When WTe3O12 (P-1) is calculated with r2SCAN, the O 2p orbital occupancy per atom is 5.0 and the band center ε_2p − E_VBM of occupied O states is -2.34 eV.
When Y2CuGa2 (No. 12) is calculated with r2SCAN, the Ga 4p orbital occupancy per atom is 2.6 and the Ga 4p-band center vs. EF (occupied states) is -1.96 eV.
We ran r²SCAN+rVV10 on Y6CN2 (No. 12) and found that its Y 4d orbital occupancy per atom is 1.8, its Y 4d-band center vs. EF (occupied states) is -1.94 eV, its C 2p orbital occupancy per atom is 3.3, its C 2p-band center vs. EF (occupied states) is -2.08 eV, its N 2p orbital occupancy per atom is 4.1 and its N 2p-band center vs. EF (occupied states) is -3.67 eV.
When Sc2Cu2Ga (No. 127) is calculated with r2SCAN, the Sc 3d orbital occupancy per atom is 1.9, the Sc 3d-band center vs. EF (occupied states) is -1.94 eV, the Cu 3d orbital occupancy per atom is 9.7, the Cu 3d-band center vs. EF (occupied states) is -3.60 eV, the Ga 4s orbital occupancy per atom is 1.3 and the Ga 4s-band center vs. EF (occupied states) is -6.40 eV.
We ran r2SCAN on Zn2MnPd2O8 (No. 12) and found that its Zn 3d orbital occupancy per atom is 9.9, its band center ε_3d − E_VBM of occupied Zn states is -4.93 eV, its Mn 3d orbital occupancy per atom is 4.8, its band center ε_3d − E_VBM of occupied Mn states is -3.74 eV, its Pd 4d orbital occupancy per atom is 7.8 and its band center ε_4d − E_VBM of occupied Pd states is -4.00 eV.
When RaBe(PO4)F (Cc) is calculated with r2SCAN, the P 3p orbital occupancy per atom is 1.1, the band center ε_3p − E_VBM of occupied P states is -4.71 eV, the O 2p orbital occupancy per atom is 5.1, the band center ε_2p − E_VBM of occupied O states is -2.36 eV, the F 2p orbital occupancy per atom is 5.7 and the band center ε_2p − E_VBM of occupied F states is -2.84 eV.
We ran r2SCAN on MoP (I41md) and found that its Mo 4d orbital occupancy per atom is 5.5, its Mo 4d-band center vs. EF (occupied states) is -3.43 eV, its P 3p orbital occupancy per atom is 3.4 and its P 3p-band center vs. EF (occupied states) is -4.95 eV.
When Ba3Pd8In (R3m) is calculated with r2SCAN, the Ba 5p orbital occupancy per atom is 5.9, the Ba 5p-band center vs. EF (occupied states) is -13.28 eV, the Pd 4d orbital occupancy per atom is 9.5, the Pd 4d-band center vs. EF (occupied states) is -2.34 eV, the In 5s orbital occupancy per atom is 1.6 and the In 5s-band center vs. EF (occupied states) is -4.63 eV.